According to DFT-PBE, an O-for-N substitution (O_N) (site 3 of 4) in ZnAl4HfN6 in Cm (5.56% O) has a computed largest energy gap near the Fermi level of 3.048 eV and a computed HOMO-LUMO gap of 0.000 eV.